Mg2PdF8 in C2/m | r2SCAN with spin–orbit coupling | spin-splitting energy ΔE (VB) 0.00 meV | valence-band linear Rashba/Dresselhaus spin-splitting coefficient 0.00 eV Å | spin-splitting energy ΔE (CB) 0.00 meV | conduction-band spin-splitting constant α 0.00 eV Å
Ni2Cu7 in P-31m | r2SCAN | on-site magnetic moment m_Ni 0.11 Bohr magnetons
Co2PtSi4 in R-3m | r2SCAN | unscreened Drude plasma frequency ħω_p 6.14 eV | lowest bare plasma energy over all polarisations 4.32 eV | lowest-energy plasmon 19.97 eV | quasi-static Q_LSPR (−ε_1/ε_2) at 633 nm 0.34 | solar absorptance of an opaque sample 42 % | light transmittance τ_v of a 10 nm layer 37 %
Y4Ni3Al16 in P4/mmm | r2SCAN | Fermi-level DOS projected onto Y 4d orbitals (per eV per Y atom) 0.38 | Fermi-level DOS projected onto Ni 3d orbitals (per eV per Ni atom) 0.23 | Fermi-level DOS projected onto Al 3p orbitals (per eV per Al atom) 0.14
HfTiNi in Cmcm | r2SCAN | shear modulus 43.4 GPa | tensile modulus 118 GPa | Poisson's coefficient ν 0.36 | crystal density 9.76 g/cm^3 | bulk modulus (K) 142 GPa | universal elastic anisotropy (A_U) 0.51
ZnCrPa2O8 in C2/m | r2SCAN | per-atom electron population of the occupied Zn(3d) states 9.9 | occupied Zn 3d band centre relative to the VBM -5.36 eV | per-atom electron population of the occupied Cr(3d) states 3.9 | occupied Cr 3d band centre relative to the VBM -2.82 eV | per-atom electron population of the occupied Pa(6d) states 1.6 | occupied Pa 6d band centre relative to the VBM -3.87 eV
TiRhAs in F-43m | r2SCAN | shear modulus 61.1 GPa | tensile modulus 164 GPa | Poisson's coefficient ν 0.34 | crystal density 7.47 g/cm^3 | bulk modulus (K) 171 GPa | universal elastic anisotropy (A_U) 0.41
HfCoCuAl in F-43m | r2SCAN | V/N 14.3 Å^3/atom